First-principles data

Task: estimate the r²SCAN+U result for BaFe7MnO24Sr7 (R3m).
Answer: on-site magnetic moment m_Mn 2.86 μB

Task: estimate the r²SCAN+U result for tetragonal La2CoO4 (I4/mmm).
Answer: largest spin magnetic moment in an atom-centered sphere 2.44 μB
As measured, La2CoO4 (phase not stated) has an ordered moment of 2.9 μB (single crystal, for Co, same in both magnetic phases, not corrected for zero-point reduction, neutron diffraction).

Q: What does DFT-r2SCAN give for AgPRu (P4/nmm)?
A: The unscreened plasma frequency is 3.30 eV, the square root of the mean-square Fermi velocity is 6.16 ×10⁵ m/s, the resistivity–mean free path product (ρλ) is 29.7 ×10⁻¹⁶ Ω m², the min. plasma freq. is 2.50 eV, the maximum Drude plasma frequency is 3.64 eV and the resistivity–mean free path product along the best axis is 24.6 ×10⁻¹⁶ Ω m².

Q: What does DFT-r2SCAN give for Ca3Ga3Si2 (Cmcm)?
A: The 4s-projected electron count per Ga site in the occupied bands is 1.2, the centroid of the occupied Ga 4s PDOS (E_F = 0) is -7.07 eV, the 4p-projected electron count per Ga site in the occupied bands is 2.7, the centroid of the occupied Ga 4p PDOS (E_F = 0) is -2.99 eV, the 3p-projected electron count per Si site in the occupied bands is 3.4 and the centroid of the occupied Si 3p PDOS (E_F = 0) is -3.08 eV.

Task: estimate the DFT-r2SCAN result for AuMn2S4 (Fd-3m).
Answer: density of states at the Fermi level 0.43 per eV per atom

Task: estimate the r²SCAN+rVV10 result for Cr2Rb2Se6Sn (C2/m).
Answer: 4p-projected electron count per Rb site in the occupied bands 6.0, mean energy of the filled rubidium 4p states measured from the valence band edge -11.20 eV, 3d-projected electron count per Cr site in the occupied bands 4.7, mean energy of the filled chromium 3d states measured from the valence band edge -1.79 eV, 5s-projected electron count per Sn site in the occupied bands 1.3 and mean energy of the filled tin 5s states measured from the valence band edge -7.54 eV

Task: estimate the DFT-r2SCAN result for La2OS2 (Pnma).
Answer: volume per atom 23.3 Å^3/atom

Q: What does DFT-r2SCAN give for CCuZr2 (Cmcm)?
A: The density of states at the Fermi level is 0.60 per eV per atom.

Task: estimate the DFT-r2SCAN result for CoCr2Ir (Pmm2).
Answer: mean Cr Bader volume 10.2 Å^3, mean Co Bader volume 12.7 Å^3 and mean Ir Bader volume 18.2 Å^3

Q: What does r²SCAN+rVV10 give for BaMg2Se4Zn (Cmcm)?
A: The average QTAIM charge of Ba is 1.44 e, the average QTAIM charge of Mg is 1.69 e, the average QTAIM charge of Zn is 0.77 e and the average QTAIM charge of Se is -1.40 e.

Task: estimate the DFT-r2SCAN result for Na8O11Sn4 (P1).
Answer: mean Na Bader volume 8.1 Å^3, mean Sn Bader volume 13.7 Å^3 and mean O Bader volume 15.5 Å^3

Q: What does DFT-r2SCAN give for Mn3Ni12Sb (P4/mmm)?
A: The Fermi-level DOS projected onto Mn 3d orbitals (per eV per Mn atom) is 0.18, the Fermi-level DOS projected onto Ni 3d orbitals (per eV per Ni atom) is 0.50, the Fermi-level DOS projected onto Sb 5s orbitals (per eV per Sb atom) is 0.042 and the Fermi-level DOS projected onto Sb 5p orbitals (per eV per Sb atom) is 0.27.